Computed values

Σ21 (541)[-111] symmetric tilt grain boundary in CsCl-type NiAl; GGA-PBEsol (remark: not checked against measurements); grain boundary formation energy: 1.167 J m-2
Σ51 (551)[1-10] symmetric tilt grain boundary in rock-salt ZrN; GGA-PBEsol (remark: not checked against measurements); grain boundary formation energy: 2.116 J m-2